First-principles data

Compound & Case & Functional & Remark & Gallium-71 quadrupolar coupling C_Q [MHz] \\
\hline
InGaZnO4 (amorphous, low density, 5.53 g/cm³) & Ga atom (bonded to 4 O; 3.81 Å from the defect) at an O vacancy (charge 0; the missing O was bonded to 1 In, 1 Ga and 1 Zn; nearest metals Zn at 1.4 Å, Ga at 1.7 Å, In at 1.9 Å, Zn at 2.8 Å and Zn at 3.4 Å) & LAK on r2SCAN geometries & such values missed their lab check; a learned potential made the glass & 19.4 \\